DFT results

When a missing Zr atom in amorphous Zr61Ni39 (mean over sites) is calculated with PBEsol on r²SCAN geometries (remark: not checked against measurements; a learned potential made the glass; only 2 sites gave a value; sites were chosen for an easy hop of the host's atom), the energy to form the vacancy, with the removed Zr atom placed in bulk Zr is 2.97 eV.
We ran optB88-vdW//rev-vdW-DF2 on the reaction Ir(C2H4)2Cp(g) + 5/2 CH3CH(CH3)OH(g) → Ir(s) + 5/2 CH3C(CH3)O(g) + 9/2 C2H4(g) (remark: this method missed its lab check, putting depositions too far uphill) and found that its reaction energy (electronic) is 1.40 eV, its ΔrG at 200 °C, pi = 1 bar for every gas is -1.92 eV, its ΔrG at 300 °C, pi = 1 bar for every gas is -2.54 eV and its ΔrG at 400 °C, pi = 1 bar for every gas is -3.15 eV.